Simulation summary

| Crystal | Case | Method | Remark | log10 of the forward rate coefficient in s⁻¹ at 200 °C | log10 of the forward rate coefficient in s⁻¹ at 300 °C | log10 of the forward rate coefficient in s⁻¹ at 400 °C |
|---|---|---|---|---|---|---|
| N loss from adsorbed N2O to give NO* and N* on Mo(110) after preadsorption of 2.3 C5H5 per nm² | A = 1.75 nm² | harmonic transition-state theory on RPBE//rev-vdW-DF2 | an adsorbed state may be short-lived; it may split as it lands | 8.4 | 9.2 | 9.8 |